[PET-OMat-S (machine-learned potential)] GaAl3As4 [R3m], neutral Al vacancy (site 3 of 3), under -2% of biaxial strain in the (0001) plane ({111} on the underlying cubic axes), 32-atom cell, from the pure elements: formation energy = 3.29 eV
[HSE06] SrPb2O2Cl2 [C2/m], neutral Sr-on-Pb antisite, 28-atom cell, from the pure elements (remark: doubtful: it includes the strain energy of another functional's geometry): formation energy = -3.72 eV
[LDA] BaP2O4H4 [Ccce], neutral H vacancy, 44-atom cell, from the pure elements (remark: doubtful: it includes the strain energy of another functional's geometry): formation energy = 1.70 eV
[r²SCAN] AlZnIr2Mn2Ti2 [P-4m2, tetragonal], neutral Ti-site vacancy (site 2 of 2), 32-atom supercell, referenced to the pure elements: formation energy = 0.41 eV